Simulation summary

Cs2AgPbCl5 [Ima2] / DFT (r2SCAN) / ΔEf -1.6 eV/atom
Be3 O4 Ra1 [P6̄2c, #190] / DFT (r2SCAN) / net magnetization 0.0 μ_B/atom
Cl1 Te4 Th1 Y1 [I4mm, #107] / r²SCAN+rVV10 / net magnetization 0.0 μ_B/atom
Hf1 Li2 Se3 [C2/m, #12] / DFT (r2SCAN) / mass per unit volume 5.79 g cm⁻³ / signed distance to the hull of all other phases (positive above) -37 meV atom⁻¹ / cohesive energy Ec 4.38 eV/atom
Se3 Sn1 Zr1 [R3m, #160] / HSE06+D3 / average volume per atom 25 A^3/atom
tetragonal scheelite bismuth vanadium tetraoxide [I4₁/a, #88] / r²SCAN+D3 / ΔEf -2.1 eV/atom
Gd1 H6 Re1 Sc1 [F4̄3m, #216], element: H / PET-OMat, harmonic, on a structure that the potential relaxed and DFT didn't / frequency of the softest zone-centre optic mode with a machine-learning interatomic potential (negative when imaginary) 99 cm⁻¹ / highest Γ-point phonon frequency without LO-TO splitting (machine-learning potential) 1718 cm⁻¹ / lowest cell-doubling zone-boundary phonon frequency (MLIP, imaginary modes shown as negative) 45 cm⁻¹ / largest imaginary phonon frequency from a machine-learning potential (given as negative, 0 if none) 0 cm⁻¹ / upper limit of the phonon spectrum predicted by an ML potential 1750 cm⁻¹ / average phonon frequency from a machine-learning interatomic potential 652 cm⁻¹
2H-TaSe2 [P63/mmc] / r²SCAN+rVV10 / ΔEf -0.9 eV/atom
In1 Na1 O6 Ti2 [Pmc2₁, #26] / hybrid DFT (HSE06) / ΔEf -2.6 eV/atom
Ca4 Sb3 [I4̄3d, #220] / DFT-PBEsol / PBEsol orientation-averaged coefficient of linear thermal expansion α at 300 K in the full quasiharmonic approximation 19.5 10⁻⁶/K / degree of compensation of positive thermal expansion by NTE modes at T = 300 K, calculated with PBEsol 0.0 %
cubic antiperovskite Na₃OCl, start: r²SCAN / GW (G0W0 from r²SCAN) / computed electronic band gap 4.9 eV
Cs1 O2 Rb1 [C2/c, #15] / DFT (r2SCAN) / net magnetization 0.0 μ_B/atom